Computed values

Crystal  Symmetry  Theory  V/N [Å3/atom]
As$_6$Cd$_6$RaSr$_2$  P$\bar{3}$1m  r²SCAN  27.0
MnNi$_2$S$_6$  C2/m  rVV10  17.8
P$_3$Tc  Pnma  r²SCAN  15.4
V3WCo4Ge4  Pm  PBEsol  12.6